{"compound": "an N vacancy with added 2 H near the interface of Si3N4 on the polar faces of GaN", "system": "5.1 Å into the amorphous Si3N4 from interface 1, the Ga face, (0001), of GaN against Si3N4", "method": "TASK", "remark": "one site in one model; shallow levels aren't counted; the passivant doesn't stay bonded at the defect; includes a wider rearrangement of the stack", "most stable defect charge state with the Fermi energy at the valence-band maximum of GaN [e]": 3, "stable charge q at the GaN conduction-band edge Fermi level position [e]": 1}
{"compound": "F on N's site with added H near the interface of Al2O3 on GaN(0001)", "system": "4.7 Å into the GaN from interface 1, the Ga face, (0001), of GaN against Al2O3", "method": "r2SCAN", "remark": "one site in one model; shallow levels aren't counted; its depth differs with its charge", "most stable defect charge state with the Fermi energy at the valence-band maximum of GaN [e]": 3, "stable charge q at the GaN conduction-band edge Fermi level position [e]": 1}
{"compound": "three-N-backbonded Ga dangling bond plus NH2 near the interface between SiO2 and the polar faces of GaN", "system": "0.7 Å deep in GaN, interface 1, Ga-face (0001) GaN/SiO2", "method": "r2SCAN", "remark": "one site in one model; shallow levels aren't counted; a lower structure may be missing; the passivant also bonds to other atoms; its depth differs with its charge", "most stable defect charge state with the Fermi energy at the valence-band maximum of GaN [e]": 2, "stable charge q at the GaN conduction-band edge Fermi level position [e]": 0.00}
{"compound": "interstitial O near the interface of HfO2 on GaN(0001)", "system": "3.3 Å into the GaN from interface 1, the Ga face, (0001), of GaN against HfO2, bonded to 4 Ga at charge +2, bonded to 2 Ga + 1 N at charge 0", "method": "HSE06", "remark": "one site in one model; shallow levels aren't counted; includes a wider rearrangement of the stack; the defect moves or rebonds away from this site", "most stable defect charge state with the Fermi energy at the valence-band maximum of GaN [e]": 2, "stable charge q at the GaN conduction-band edge Fermi level position [e]": 0.00}
{"compound": "Ga vacancy near the Al2SiO5/GaN(0001) interface", "system": "6.1 Å deep in GaN from interface 1, the Ga-polar (0001) face of GaN in contact with Al2SiO5, 4-fold N coordinated", "method": "TASK", "remark": "one site in one model; shallow levels aren't counted; the defect moves or rebonds away from this site", "most stable defect charge state with the Fermi energy at the valence-band maximum of GaN [e]": 3, "stable charge q at the GaN conduction-band edge Fermi level position [e]": -3}